{"formula": "4H-SiC", "sg": "P63mc", "case": "Ga on Si's site next to a vacancy of C, 4H polytype, charge 0, spin 1/2, on the hexagonal site of Si and the quasi-cubic site of C, about Cs symmetry, nucleus: Ga with 3 C at 1.98 to 2.00 Å, part of the defect, 3.11 Å from the atom with the most spin", "xc": "r²SCAN on HSE06 geometries", "remark": "rough, as it's sensitive to the k-mesh; the isotropic part lacks core polarization; in a test radical the isotropic part was over 25% off the all-electron value", "isotropic ⁶⁹Ga hyperfine coupling a [MHz]": -46.7, "axial ⁶⁹Ga hyperfine coupling b (A∥ = a + 2b) [MHz]": -3.80}
{"formula": "otherwise clean InP(111)A-2×2", "case": "reaction AsH3(g) + CH3* → AsH2* + CH4(g) (exchange with a surface group; the molecule's H atom bonds to the surface group's C atom, and the rest of the molecule stays on the surface) at a surface In atom, a neighbouring P bears H, 1.80 nm² cell", "xc": "RPBE//r²SCAN+rVV10", "remark": "not checked against measurements", "activation barrier (from the adsorbed state) [eV]": 0.94, "transition-state energy (relative to the separated reactants) [eV]": 0.94, "reverse barrier (from the adsorbed products) [eV]": 1.92}
{"formula": "(0001)-oriented wurtzite Al0.67Sc0.33N between shorted (110)-oriented molybdenum electrodes", "case": "8 cation planes thick, ordered alloy with zigzag chains of the rarer cation, bcc Mo strained to fit the film, single domain, with Ti in place of the metal of the electrode's first plane at its top interface", "xc": "PBEsol with a finer k-mesh on r²SCAN+rVV10 geometries", "remark": "not checked against measurements; an interface reacted; an energy is sensitive to the k-mesh", "energy difference between the polarities (polarized up minus down) [J/m²]": 0.88}
{"formula": "atomic H adsorbed on Mo(110) precovered with 1.7 PhMe per nm²", "case": "surface cell area 1.75 nm²", "xc": "r²SCAN+rVV10//rev-vdW-DF2", "remark": "the same calculation in rev-vdW-DF2 missed its lab check on clean surfaces; the search may have missed a lower arrangement of the layer; the clean surface's cell may differ in width", "change in adsorption energy from the clean surface (positive if weaker) [eV]": 0.00}
{"formula": "Cu (copper)", "sg": "Fm-3m, cubic", "case": "gold as a solute on the (100) face, (9 -1 1) vicinal without reconstruction, 11.4 Å wide terraces separated by steps running along [011], Au–Au spacing 7.6 Å parallel to the steps, with respect to Au replacing an outermost-layer Cu atom midway between steps", "xc": "GGA-PBEsol", "remark": "not checked against measurements", "site energy (in place of a step-edge Cu atom) [eV]": -0.03, "site energy (in place of a top-layer Cu atom at the step's foot) [eV]": 0.07, "site energy (attached to the step as an adatom, with the extra Cu atom at the bulk's energy) [eV]": 0.24, "site energy (as an adatom on the terrace, with the extra Cu atom at the bulk's energy) [eV]": 0.66}
{"formula": "amorphous mixed oxide of indium, gallium and zinc in the atomic proportions 3:2:1", "case": "O atom (bonded to 3 In and 1 Ga; 2.99 Å from the defect) at interstitial H (charge -1; as H on metal; nearest metals In at 1.8 Å, In at 1.9 Å, Ga at 2.9 Å, Ga at 3.0 Å and Ga at 3.1 Å)", "xc": "r²SCAN", "remark": "such values missed their lab check; a learned potential made the glass; usually not the lowest form at this charge; includes a lasting rearrangement of the glass", "quadrupole coupling C_Q of ¹⁷O [MHz]": -1.99, "field-gradient asymmetry η": 0.57}
{"formula": "reaction Co(CO)3(NO)* → Co(CO)3* + NO* on Co/Si-terminated CoSi(100) precovered with 12.8 H per nm²", "case": "surface cell area 1.17 nm²", "xc": "RPBE//rev-vdW-DF2", "remark": "the layer rearranges into a higher form than its reference, and a lower one may exist; only an estimate, as no saddle converged; further bonds break past the saddle", "energy of the transition state relative to the gas-phase reactant [eV]": 2.04}
{"formula": "pristine m-ZrO2(-111)", "case": "ordered monolayer of the phosphonic acid C11H26NO3P (R-PO(OH)2 → RPO3H* + H*, R = 11-aminoundecyl, H* on a surface anion), grafting density 4.51 molecules/nm², 2 per simulation cell", "xc": "r²SCAN+rVV10 on rev-vdW-DF2 geometries", "remark": "not checked against measurements; a proton has passed between the heads, so the equation gives their average form", "reaction energy per molecule (from the uncoated surface and the gas, negative if favourable) [eV]": -3.72}